Calculated properties

## SmAsTe (Pnma)
r2SCAN+rVV10 results
remark: 4f moments left out
magnetic moment: 0.0 Bohr magnetons per atom

## Fe₂InSn₃ (Fmm2)
DFT-PBE results
magnetic moment: 0.0 Bohr magnetons per atom

## Eu₃IF₅ (P6̄m2)
r2SCAN+rVV10 results
magnetic moment: 2.3 Bohr magnetons per atom

## Gd2UO5 (R-3m)
DFT (r2SCAN) results
magnetic moment: 1.5 Bohr magnetons per atom

## PdRhO4 (Pmmm)
DFT-PBEsol results
magnetic moment: 0.0 Bohr magnetons per atom

## CsAgCl₄ (C2/c)
r2SCAN+rVV10 results
magnetic moment: 0.0 Bohr magnetons per atom

## CsLi₃Hg₂S₄ (I4̄m2)
r2SCAN+rVV10 results
magnetic moment: 0.0 Bohr magnetons per atom

## Ni3Cr2O8 (R-3m)
r2SCAN+U results
remark: the magnetic order is undecided
magnetic moment: 0.3 Bohr magnetons per atom

## titanium(II) bromide (P3̄m1)
r2SCAN+rVV10 results
magnetic moment: 0.0 Bohr magnetons per atom

## Zr₃Os₃Ge₂B (P6̄2m)
DFT (r2SCAN) results
magnetic moment: 0.0 Bohr magnetons per atom

## Gd2MnC2Br (Amm2)
r2SCAN+rVV10 results
remark: the magnetic order is undecided
magnetic moment: 0.0 Bohr magnetons per atom

## Fe₃CoB₂ (Cmmm)
DFT (r2SCAN) results
magnetic moment: 1.4 Bohr magnetons per atom

## alpha-ScO(OH) (Pnma)
r2SCAN+rVV10 results
magnetic moment: 0.0 Bohr magnetons per atom

## Cs2Te (Pnma)
r2SCAN+rVV10 results
magnetic moment: 0.0 Bohr magnetons per atom

## Li₄Rh₉Zn₃Ga₂ (P3̄m1)
DFT (r2SCAN) results
magnetic moment: 0.0 Bohr magnetons per atom

## EuPSe₃ (P2₁/c)
DFT (r2SCAN) results
magnetic moment: 1.4 Bohr magnetons per atom

## Cs₂ThSe₃ (Cmcm)
r2SCAN+rVV10 results
magnetic moment: 0.0 Bohr magnetons per atom

## SrCaN (R3m)
r2SCAN+rVV10 results
magnetic moment: 0.0 Bohr magnetons per atom

## RhOF₃ (P4₂/mnm)
r2SCAN+rVV10 results
magnetic moment: 0.0 Bohr magnetons per atom

## LiMn₂FeC (P4/mmm)
DFT (r2SCAN) results
magnetic moment: 0.0 Bohr magnetons per atom

## CoTeO₄ (P2₁/c)
r2SCAN+rVV10 results
magnetic moment: 0.0 Bohr magnetons per atom

## KNaMoO₄ (P3)
DFT (r2SCAN) results
magnetic moment: 0.0 Bohr magnetons per atom

## Co2U5O12 (P-1)
r2SCAN+U results
remark: the magnetic order is undecided
magnetic moment: 0.0 Bohr magnetons per atom

## Na₂BeSnSe₄ (C2)
r2SCAN+rVV10 results
magnetic moment: 0.0 Bohr magnetons per atom

## BaVRuH₆ (Fdd2)
DFT (r2SCAN) results
magnetic moment: 0.3 Bohr magnetons per atom

## Li₂MgGe (F4̄3m)
DFT-PBE results
magnetic moment: 0.0 Bohr magnetons per atom

## MgTe₂O₅ (Pnma)
HSEsol results
magnetic moment: 0.0 Bohr magnetons per atom

## BiMnO3 (P4mm)
r2SCAN+rVV10 results
magnetic moment: 0.8 Bohr magnetons per atom
measured: BiMnO3 (phase not stated): saturation moment per atom = 0.72 μB (polycrystal, bulk)

## TiO2 (P-3m1)
DFT-PBE results
magnetic moment: 0.0 Bohr magnetons per atom

## CsAuBrCl₂ (Imm2)
r2SCAN+rVV10 results
magnetic moment: 0.0 Bohr magnetons per atom

## WCoSi (Ama2)
DFT (r2SCAN) results
magnetic moment: 0.0 Bohr magnetons per atom

## NaCaBi (F4̄3m)
hybrid DFT (HSE06) results
magnetic moment: 0.0 Bohr magnetons per atom